| Compound | Symmetry | System | Method | Calculated E_g [eV] |
|---|---|---|---|---|
| ordered In0.25Al0.75N | P3m1 | - | AM05 | 1.47 |
| ordered InTe0.25Se0.5S0.25 | P3m1 | - | HSE06@PBE | 0.86 |
| Pd2EuAs2 | P4/mmm | - | PBE+U | 0.00 |
| Hf3Zr2C5 | C2/m | -0.8% uniaxial strain along [001] | GGA-PBE | 0.00 |